PBE0-D3(BJ)//ωB97X-D3(BJ) gives the gas-phase conversion of Ta(OH)3Br2 to Ta(OH)4Br via protonolysis by H2O with release of HBr (remark: the same calculation in ωB97M-V missed its lab check on transition metals' reaction enthalpies) an enthalpy of reaction at 298 K of 11.6 kJ/mol.